{"formula": "bare (100)-oriented TiN relative to amorphous Si3N4 with surface group densities of 4.3 nm⁻² for NH2 and 4.3 nm⁻² for NH", "case": "initial uptake of bis(cyclopentadienyl)ruthenium after the inhibitor butanethiol (100 Pa; a full layer wherever it stays), partial pressure of the precursor: 10 Pa", "xc": "transition-state theory on r2SCAN+rVV10 (no better than guessing on published processes)", "remark": "this method missed its lab check on sticking probabilities; first steps on ideal surfaces, not a film's selectivity; one patch of a glass that a learned potential made; the slab has a lower form; this approach missed its lab check on selectivity; uptake on TiN(100) is rough", "log₁₀(r(TiN(100))/r(Si3N4)), T = 150 °C": -43.6, "log₁₀(r(TiN(100))/r(Si3N4)), T = 250 °C": -35.1, "log₁₀(r(TiN(100))/r(Si3N4)), T = 350 °C": -29.3}